Calculated properties

Compound & Space group & Theory & Remark & Total magnetic moment per atom [Bohr magnetons per atom] \\
\hline
Ca2FeSbO6 & P2_1/m, no. 11 & PBEsol & not the ground state & 0.49 \\